We ran PET-MAD-S 1.6 (machine-learned potential) on ordered LiTa0.5Nb0.5O3 in R3 ((0001) in-plane biaxial strain of +2%) and found that its strain-induced change in total energy is 8.844 meV per atom and its mean in-plane stress (negative in compression) is 6.265 GPa.